DFT results

1. CoCu₃Pd₂Sn₂ (space group Pmmm): BEEF-vdW (remark: doubtful: it includes the strain energy of another functional's geometry) enthalpy of mixing ΔH_mix from the Pmmm end members Co₃Cu₃Sn₂ and Pd₃Cu₃Sn₂ 27.33 meV/atom